DFT results

Q: What does r2SCAN with HSE06 band edges give for K substituting for Ba (KBa) in BaPdTeO6 (space group P312) (at the chemical potentials of the host's decomposition phases) (remark: further charges may be stable)?
A: The formation energy (charge 0, Fermi level at VBM) is 1.81 eV and the formation energy (charge -1, Fermi level at VBM) is 2.44 eV.

Task: estimate the r2SCAN+rVV10 result for BiGaSe (space group P3m1).
Answer: layer strain upon isolation from the bulk 0.0 %, center-to-center distance between adjacent layers in the bulk 7.40 Å and distance of closest approach between atoms of different layers 4.03 Å

Task: estimate the r²SCAN result for AgF(10-10) surface (space group P6_3/mmc) (top layer Ag, then 2 F).
Answer: perpendicular relaxation of the outermost silver atoms away from the slab's central plane -0.46 Å

Q: What does r2SCAN+U give for a statistically disordered mixed crystal of GdAl0.625Ti0.375O3 (space group Pnma)?
A: The average titanium–oxygen nearest-neighbour (NN) separation is 2.03 Å and the average aluminum–oxygen nearest-neighbour (NN) separation is 1.93 Å.